DFT results

ωB97M-V//ωB97X-D3(BJ) gives dissociative electron attachment to gas-phase CS$_2$ yielding S⁻ and CS (remark: not checked against measurements) an E$_{th}$ (thermochemical, 0 K) of 2.46 eV.
HSE06 ΔSCF on r2SCAN+rVV10 geometries predicts that a C atom (in C3H7AlO; bonded to 3 H and C; one of 2 alike) of the adsorbed product of the step O-H* + O-AlMe(OiPr)* → (O)2Al(OiPr)* + CH4 (earlier: AlMe2(OiPr) monomer binds at O-H and loses Me as CH4) on (0001)-oriented α-Al$_2$O$_3$ with its surface hydroxylated to 15.3 bridging OH per nm² (0.73 nm⁻² coverage) (remark: its lab check passed, but had no case like this; the product may have lower forms) has a C 1s binding energy (referenced to the vacuum level of the adsorbate-free surface, calibrated to one measured line) of 289.20 eV.
DFT-HSE06 gives an N atom (bonded to 1 Si at 1.84 Å and 3 Ga at 1.97 to 2.06 Å; 2.4 Å from the defect's centre; 0.3 Å into the GaN from the interface at the N face (000-1) of GaN) at interstitial H (charge -1; 2.0 Å into the GaN from the interface at the N face (000-1) of GaN) in a stack of SiO$_2$ on polar GaN surfaces (remark: one small model of the interface) an IAO atomic charge of nitrogen in the electronic ground state of -0.90 e.
PBEsol ΔSCF on r2SCAN+rVV10 geometries predicts that a C atom (in C4F6; bonded to 2 F and 2 C; one of 2 alike) of reacted octafluorocyclobutane (split into C4F6 (on Ta) and 2 × F (on Ta)) on clean, distorted cubic TaN(100) surface (0.65 nm⁻² coverage) (remark: not checked against measurements; the thin slab distorts; the surface is metastable, as it has a lower form; the slab is probably too thin, so it may be 0.4 eV off; other products may be lower) has a core-level C 1s binding-energy shift (relative to C bonded to 2 F and 2 C in gaseous C4F8, after adding the adsorbate-free surface's work function) of -2.83 eV.